Crystal & System & Theory & Remark & Result \\
\hline
gaseous Ti(SiH3)4 & name: tetrakis(silyl)titanium & binary-encounter-Bethe (BEB) theory on G0W0 levels//ωB97X-D3(BJ) & not checked against measurements & total EI cross section (10 eV) 0.404 Å²; total EI cross section (12 eV) 1.60 Å²; total EI cross section (15 eV) 5.51 Å²; total EI cross section (20 eV) 11.8 Å²; total EI cross section (30 eV) 19.4 Å²; total EI cross section (50 eV) 23.6 Å² \\
gaseous SeI & name: selenium monoiodide & binary-encounter-Bethe (BEB) theory on G0W0 levels//ωB97X-D3(BJ) & not checked against measurements & total EI cross section (10 eV) 0.334 Å²; total EI cross section (12 eV) 1.27 Å²; total EI cross section (15 eV) 3.31 Å²; total EI cross section (20 eV) 5.85 Å²; total EI cross section (30 eV) 8.71 Å²; total EI cross section (50 eV) 10.1 Å² \\
gaseous GaMe2(vinyl) & name: dimethyl(vinyl)gallium & binary-encounter-Bethe (BEB) theory on Hartree-Fock orbitals with an ωB97M-V threshold & not checked against measurements & total EI cross section (10 eV) 0.106 Å²; total EI cross section (12 eV) 0.949 Å²; total EI cross section (15 eV) 2.30 Å² \\
gaseous NiCl2(cod) & name: dichloro(1,5-cyclooctadiene)nickel & binary-encounter-Bethe (BEB) theory on Hartree-Fock orbitals with an ωB97M-V threshold & not checked against measurements & total EI cross section (10 eV) 0.0524 Å² \\
gaseous TeH(vinyl) & name: hydrido(vinyl)tellurium & binary-encounter-Bethe (BEB) theory on G0W0 levels//ωB97X-D3(BJ) & not checked against measurements & total EI cross section (10 eV) 0.608 Å²; total EI cross section (12 eV) 1.50 Å²; total EI cross section (15 eV) 3.21 Å²; total EI cross section (20 eV) 5.80 Å²; total EI cross section (30 eV) 9.11 Å²; total EI cross section (50 eV) 11.2 Å² \\
gaseous AlI & name: aluminium monoiodide & binary-encounter-Bethe (BEB) theory on G0W0 levels//ωB97X-D3(BJ) & not checked against measurements & total EI cross section (10 eV) 0.375 Å²; total EI cross section (12 eV) 1.84 Å²; total EI cross section (15 eV) 3.96 Å²; total EI cross section (20 eV) 6.48 Å²; total EI cross section (30 eV) 8.97 Å²; total EI cross section (50 eV) 9.83 Å² \\
gaseous VOF & name: fluorooxovanadium & binary-encounter-Bethe (BEB) theory on G0W0 levels//ωB97X-D3(BJ) & not checked against measurements & total EI cross section (10 eV) 0.0419 Å²; total EI cross section (12 eV) 0.167 Å²; total EI cross section (15 eV) 0.822 Å²; total EI cross section (20 eV) 2.21 Å²; total EI cross section (30 eV) 4.09 Å²; total EI cross section (50 eV) 5.89 Å² \\
gaseous PbO & name: lead monoxide & binary-encounter-Bethe (BEB) theory on Hartree-Fock orbitals with an ωB97M-V threshold & not checked against measurements; its ionization threshold is unsure; too low, as an outer core shell is left out & total EI cross section (10 eV) 0.165 Å²; total EI cross section (12 eV) 0.884 Å²; total EI cross section (15 eV) 1.87 Å²; total EI cross section (20 eV) 3.27 Å² \\
gaseous SbCl3(SMe2) & name: trichloro(dimethyl sulfide)antimony & binary-encounter-Bethe (BEB) theory on G0W0 levels//ωB97X-D3(BJ) & not checked against measurements & total EI cross section (10 eV) 0.163 Å²; total EI cross section (12 eV) 1.11 Å²; total EI cross section (15 eV) 4.55 Å²; total EI cross section (20 eV) 10.8 Å²; total EI cross section (30 eV) 19.0 Å²; total EI cross section (50 eV) 24.8 Å² \\
gaseous Y(SiH3)3 & name: tris(silyl)yttrium & binary-encounter-Bethe (BEB) theory on G0W0 levels//ωB97X-D3(BJ) & not checked against measurements & total EI cross section (10 eV) 0.775 Å²; total EI cross section (12 eV) 2.28 Å²; total EI cross section (15 eV) 6.33 Å²; total EI cross section (20 eV) 11.8 Å²; total EI cross section (30 eV) 17.8 Å²; total EI cross section (50 eV) 20.8 Å² \\
gaseous GeH2(iPr) & name: dihydrido(isopropyl)germanium & binary-encounter-Bethe (BEB) theory on G0W0 levels//ωB97X-D3(BJ) & not checked against measurements & total EI cross section (10 eV) 0.330 Å²; total EI cross section (12 eV) 0.876 Å²; total EI cross section (15 eV) 2.50 Å²; total EI cross section (20 eV) 5.78 Å²; total EI cross section (30 eV) 10.2 Å²; total EI cross section (50 eV) 13.3 Å² \\
gaseous SiF3(NEtMe) & name: (ethylmethylamino)trifluorosilane & binary-encounter-Bethe (BEB) theory on G0W0 levels//ωB97X-D3(BJ) & not checked against measurements & total EI cross section (10 eV) 0.0319 Å²; total EI cross section (12 eV) 0.264 Å²; total EI cross section (15 eV) 0.947 Å²; total EI cross section (20 eV) 3.74 Å²; total EI cross section (30 eV) 8.97 Å²; total EI cross section (50 eV) 14.0 Å² \\